With DFT (PBEsol), we obtain for Sn₅PbS₂Se₄ [No. 12] a bulk modulus of 56 GPa. Calculations on yttrium niobate (YNbO₄) [No. 63] with MACE-MPA-0 (machine-learned potential) yield a lowest Γ-point phonon frequency excluding acoustic modes (imaginary reported as negative) of 80.82 cm⁻¹. Calculations on Be₂Cd₃S₃Te₂ [No. 160] with PET-OMat-S (machine-learned potential) yield a cell volume per atom of 24.9 A^3/atom. Calculations on CdMg₃S₄ [No. 166] with PET-OMAD-S (machine-learned potential) yield a cell volume per atom of 18.0 A^3/atom.